With DFT (r2SCAN), we obtain for Sc5Ni4Au in P4/mmm a principal EFG component Vzz at the Au site of -6.54 ×10²¹ V/m², an asymmetry parameter of the electric field gradient at Au of 0.00, an absolute value of the nuclear quadrupole coupling constant of gold of 86.5 MHz and a highest pure quadrupole resonance frequency of gold of 43.3 MHz.
With DFT (r2SCAN), we obtain for NdAuSn in P63/mmc a principal EFG component Vzz at the Au site of 31.3 ×10²¹ V/m², an asymmetry parameter of the electric field gradient at Au of 0.00, an absolute value of the nuclear quadrupole coupling constant of gold of 413 MHz and a highest pure quadrupole resonance frequency of gold of 207 MHz.
With r2SCAN+rVV10, we obtain for Cs2AuTaS4 in Fddd a principal EFG component Vzz at the Au site of -13.9 ×10²¹ V/m² and an asymmetry parameter of the electric field gradient at Au of 0.11.
Calculations on YRh2Au in P4/mmm with DFT (r2SCAN) yield a principal EFG component Vzz at the Au site of -14.7 ×10²¹ V/m² and an asymmetry parameter of the electric field gradient at Au of 0.00.
With DFT (r2SCAN), we obtain for HfRhPtGa in I-4m2 a principal EFG component Vzz at the Hf site of -7.04 ×10²¹ V/m², an absolute value of the nuclear quadrupole coupling constant of hafnium of 573 MHz and a highest pure quadrupole resonance frequency of hafnium of 123 MHz.
Calculations on Ba3OsN3 in P63/m with DFT (r2SCAN) yield a principal EFG component Vzz at the Os site of 31.1 ×10²¹ V/m² and an asymmetry parameter of the electric field gradient at Os of 0.00.
Calculations on La3AuN in Cmcm with r2SCAN+rVV10 yield a principal EFG component Vzz at the Au site of 21.9 ×10²¹ V/m², an asymmetry parameter of the electric field gradient at Au of 0.36, an absolute value of the nuclear quadrupole coupling constant of gold of 290 MHz and a highest pure quadrupole resonance frequency of gold of 148 MHz.
With DFT (r2SCAN), we obtain for WNiIr in Imm2 a principal EFG component Vzz at the Ir site of 10.5 ×10²¹ V/m², an asymmetry parameter of the electric field gradient at Ir of 0.23, an absolute value of the nuclear quadrupole coupling constant of iridium of 207 MHz and a highest pure quadrupole resonance frequency of iridium of 104 MHz.
Calculations on PtAuZn2 in Pmmm with DFT (r2SCAN) yield a principal EFG component Vzz at the Pt site of 11.1 ×10²¹ V/m², an asymmetry parameter of the electric field gradient at Pt of 0.58, a principal EFG component Vzz at the Au site of -14.2 ×10²¹ V/m², an asymmetry parameter of the electric field gradient at Au of 0.84, an absolute value of the nuclear quadrupole coupling constant of gold of 188 MHz and a highest pure quadrupole resonance frequency of gold of 105 MHz.
Calculations on Mg2AuSn in P4/mmm with DFT (r2SCAN) yield a principal EFG component Vzz at the Au site of 9.68 ×10²¹ V/m² and an asymmetry parameter of the electric field gradient at Au of 0.00.
With DFT (r2SCAN), we obtain for V2RhIr in Amm2 a principal EFG component Vzz at the Ir site of 6.68 ×10²¹ V/m², an asymmetry parameter of the electric field gradient at Ir of 0.12, an absolute value of the nuclear quadrupole coupling constant of iridium of 132 MHz and a highest pure quadrupole resonance frequency of iridium of 66.1 MHz.
With DFT (r2SCAN), we obtain for Nb3Co8Pt in P3m1 a principal EFG component Vzz at the Pt site of 1.25 ×10²¹ V/m² and an asymmetry parameter of the electric field gradient at Pt of 0.00.
With DFT (r2SCAN), we obtain for La2ScGa2 in C2/m a principal EFG component Vzz at the Sc site of -1.30 ×10²¹ V/m², an asymmetry parameter of the electric field gradient at Sc of 0.57, an absolute value of the nuclear quadrupole coupling constant of scandium of 6.89 MHz and a highest pure quadrupole resonance frequency of scandium of 1.43 MHz.
Calculations on AgAuZn6 in P-6m2 with DFT (r2SCAN) yield a principal EFG component Vzz at the Au site of -3.36 ×10²¹ V/m², an asymmetry parameter of the electric field gradient at Au of 0.00, an absolute value of the nuclear quadrupole coupling constant of gold of 44.5 MHz and a highest pure quadrupole resonance frequency of gold of 22.2 MHz.
With DFT (r2SCAN), we obtain for BaPdPtGa2 in I-4m2 a principal EFG component Vzz at the Pt site of 2.98 ×10²¹ V/m² and an asymmetry parameter of the electric field gradient at Pt of 0.00.
With DFT (r2SCAN), we obtain for ScMgAu2Zn2 in P-3m1 a principal EFG component Vzz at the Au site of 29.4 ×10²¹ V/m², an asymmetry parameter of the electric field gradient at Au of 0.00, an absolute value of the nuclear quadrupole coupling constant of gold of 389 MHz and a highest pure quadrupole resonance frequency of gold of 194 MHz.
With DFT (r2SCAN), we obtain for Er2Pt in Pnma a principal EFG component Vzz at the Pt site of 16.0 ×10²¹ V/m² and an asymmetry parameter of the electric field gradient at Pt of 0.50.
With DFT (r2SCAN), we obtain for ScZrAu2Ga2 in P-6m2 a principal EFG component Vzz at the Au site of 19.5 ×10²¹ V/m², an asymmetry parameter of the electric field gradient at Au of 0.00, an absolute value of the nuclear quadrupole coupling constant of gold of 258 MHz and a highest pure quadrupole resonance frequency of gold of 129 MHz.
Calculations on Pt2Ag5 in C2/m with DFT (r2SCAN) yield a principal EFG component Vzz at the Pt site of 4.95 ×10²¹ V/m² and an asymmetry parameter of the electric field gradient at Pt of 0.23.
Calculations on Sc3PtSn3 in C2/m with DFT (r2SCAN) yield a principal EFG component Vzz at the Pt site of 8.31 ×10²¹ V/m² and an asymmetry parameter of the electric field gradient at Pt of 0.83.
Calculations on Hf4AuZn3 in Pmm2 with DFT (r2SCAN) yield a principal EFG component Vzz at the Au site of 40.2 ×10²¹ V/m², an asymmetry parameter of the electric field gradient at Au of 0.08, an absolute value of the nuclear quadrupole coupling constant of gold of 532 MHz and a highest pure quadrupole resonance frequency of gold of 266 MHz.
With DFT (r2SCAN), we obtain for Y3Al3Si in Imm2 a principal EFG component Vzz at the Si site of 1.11 ×10²¹ V/m².
With DFT (r2SCAN), we obtain for AuZn2 in I4/mmm a principal EFG component Vzz at the Au site of -21.0 ×10²¹ V/m², an asymmetry parameter of the electric field gradient at Au of 0.00, an absolute value of the nuclear quadrupole coupling constant of gold of 278 MHz and a highest pure quadrupole resonance frequency of gold of 139 MHz.
With DFT (r2SCAN), we obtain for MgAu2F8 in P21/c a principal EFG component Vzz at the Au site of -25.7 ×10²¹ V/m² and an asymmetry parameter of the electric field gradient at Au of 0.11.